hybrid DFT (HSE06) gives Li on the Al site ($\mathrm{Li_{Al}}$) in alpha-Al$_2$O$_3$ in R$\bar{3}$c (charge -1, spin 1/2, about C1 symmetry, nucleus: Al with 6 O at 1.86 to 2.01 Å, 2.01 Å from the atom with the most spin) (remark: the isotropic part lacks core polarization) a principal ²⁷Al hyperfine coupling of smallest magnitude of -9.23 MHz, a ²⁷Al principal hyperfine constant A$_{ii}$ (middle in magnitude) of -11.9 MHz and a largest-magnitude principal component of A(²⁷Al) of -12.1 MHz. r2SCAN on a learned potential's geometries predicts that an additional Br atom in a-Ta$_2$N (averaged over the simulated samples) (remark: a learned potential made the glass; too high, as those sites weren't relaxed in DFT) has a median energy of its other sites above the most stable of 4.03 eV. r2SCAN molecular dynamics predicts that the recoil ejection of SiF from the surface of initially bare β-Si3N4(10-10), then modified (added HF: 0.8 per nm²) (1.32 nm² cell, 0 K, one simulation of a 15.37 eV kick along the outward normal to the whole SiF unit, which is anchored by 3 Si-N bonds and whose Si sits 1.58 Å below the top atom) has a z(96.31 fs) − z(0) for SiF of 3.53 Å. DFT (r2SCAN) predicts that an O atom (bonded to 4 In at 2.14 to 2.33 Å) in a-In–Ga–Zn–O with cation ratio In:Ga:Zn = 3:2:1 (pristine structure from quench run 7) (remark: such values missed their lab check; a learned potential made the glass) has a ¹⁷O quadrupole coupling C_Q (eQV_zz/h) of 2.16 MHz and a η (EFG) of 0.87. BEEF-vdW on rev-vdW-DF2 geometries gives an ordered monolayer of the thiol C18H38S (R-SH → RS* + ½ H2, R = octadecyl) on adsorbate-free Al(111) surface (remark: not checked against measurements; a thicker slab binds a little more weakly; a small difference, which magnifies errors) a reaction energy per additional molecule as coverage goes from 3.63 to 4.15 nm⁻² (negative if favourable) of -0.9 eV and a reaction energy per additional molecule as coverage goes from 4.15 to 4.84 nm⁻² (negative if favourable) of -0.6 eV. r2SCAN with HSE06 band edges gives Br on the N site ($\mathrm{Br_{N}}$) in Si$_2$CN$_4$ in Aea2 (at the 8b Wyckoff position with 1 C nearest neighbours, average distance 1.21 Å) (remark: a further charge may be stable) a highest stable charge state of 2 e and a lowest stable defect charge state of 0.00 e. DFT (r2SCAN) gives a Ga atom (bonded to 4 O; 3.85 Å from the defect) at interstitial H (charge +1; as a hydroxyl; nearest metals Zn at 2.3 Å, Ga at 2.4 Å, Zn at 2.8 Å, Ga at 3.0 Å and Ga at 3.1 Å) in amorphous gallium zinc oxide with an atomic Ga:Zn ratio of 2:1 (remark: not checked against measurements; a learned potential made the glass; without the cell's charged background, about 0.2 eV higher per unit of positive charge; with the core hole its sign may differ) an initial-state Ga 1s core-level binding energy shift relative to the Ga average in the defect-free film of -0.35 eV and an initial-state ΔBE(Ga 1s) vs. the same atom without the defect of 0.02 eV. PBEsol on HSE06 geometries predicts that Mo on the Ti site ($\mathrm{Mo_{Ti}}$) in tetragonal TiSrO$_3$ in I4/mcm (charge 0, spin 1, about C4h symmetry, nucleus: Ti with 6 O at 1.88 to 1.99 Å, 3.9 Å from the atom with the most spin, mean of 2 alike) (remark: some of the distortion may be the host's own) has a net spin within the atom's Voronoi cell of 0.101 electrons. r2SCAN ΔSCF on r2SCAN+rVV10 geometries predicts that an N atom (bonded to 2 C and Zr; one of 2 alike) of intact adsorbed Zr(NMe2)4 on pristine ($\bar{1}$11) facet of m-ZrO$_2$ (θ = 0.75 nm⁻²) (remark: not checked against measurements; at best metastable, as a reacted form is lower) has a N 1s XPS chemical shift referenced to nitrogen bonded to 2 C and Zr in gaseous tetrakis(dimethylamido)zirconium(IV) of -0.55 eV, an initial-state effect on the N 1s XPS shift from N bound to 2 C and Zr in the free Zr(NMe2)4 molecule of 0.42 eV and a final-state (screening) part of the N 1s shift relative to N bonded to 2 C and Zr in gaseous Zr(NMe2)4 of -0.97 eV. ωB97X-D3(BJ) predicts that gaseous GeCl(OH)3 has a permanent dipole moment of 1.67 D. r2SCAN+rVV10 predicts that the reaction GeCl3* + H* → GeCl2* + HCl(g) (elimination from an adsorbed fragment; the group's Cl leaves with the other site's H) at the two atoms of one dimer (Si-GeCl3 and Si-H) on Si(001) 2x1 (rest of the surface covered with H) (lateral cell size 2.36 nm²) (remark: the saddle may be that of another motion) has a TS bond length of the new Cl-H bond of 1.35 Å, a TS bond length of the scissile Ge-Cl bond of 5.49 Å and a TS bond length of the scissile Si-H bond of 2.19 Å. HSE06 (partly with r2SCAN force constants) + T-matrix and Boltzmann transport gives a F interstitial ($\mathrm{F_{i}}$) in 4H-SiC in P6$_3$mc (4H phase, 1 × 10^20 cm^-3 of defects with charge +1, ignoring scattering by free carriers, mean over crystal directions) (remark: the same calculation in r2SCAN missed its lab check on dopants that give free carriers; the defect's scattering is probably a little low; rough, as an atom is too loosely held to be harmonic) a phononic thermal conductivity k$_{ph}$ at 200 K of 464 W/(m·K), a phononic thermal conductivity k$_{ph}$ at 400 K of 190 W/(m·K) and a phononic thermal conductivity k$_{ph}$ at 600 K of 124 W/(m·K). RPBE ΔSCF on r2SCAN+rVV10 geometries predicts that a surface Co atom (bonded to 9 Co, and to 2 C and Co of the adsorbate; 0.2 Å above the adsorbate-free surface's top heavy atom; one of 2 alike) beside intact adsorbed CoCp2 on bare Co(0001) slab (θ = 1.19 nm⁻²) (remark: its lab check passed, but had no case like this; partly dissociated, with a bond stretched by over 18%; at best metastable, as a reacted form is lower; about the mean of a spin-split line) has a XPS chemical shift of Co 2p3/2 from the substrate component of -0.14 eV. rev-vdW-DF2 predicts that an ordered monolayer of the thiol C11H22S (R-SH → RS* + ½ H2, R = undec-10-enyl) on clean NiAl(110) surface (remark: not checked against measurements; a small difference, which magnifies errors) has a reaction energy per additional molecule as coverage goes from 3.46 to 4.33 nm⁻² (negative if favourable) of -1.8 eV. transition-state theory on r2SCAN+rVV10 with PBEsol's prefactor predicts that one adsorbed Sb atom on an Zr(0001) substrate (remark: this method missed its lab check on barriers; the slab's magnetism may be an artefact; only a scale, as the barrier is under 3 kT) has a per-path rate constant for hopping in the lowest-barrier direction at 100 °C of 1.7e+11 s⁻¹, a per-path rate constant for hopping in the lowest-barrier direction at 250 °C of 3.7e+11 s⁻¹ and a per-path rate constant for hopping in the lowest-barrier direction at 400 °C of 5.7e+11 s⁻¹. r2SCAN+rVV10 gives one adsorbed palladium atom at a step with a triangular microfacet (B type) on the (0001) surface of ruthenium (remark: the program warned about an electronic state; the slab's magnetism may be an artefact) an E(step foot) − E(terrace) of -0.676 eV.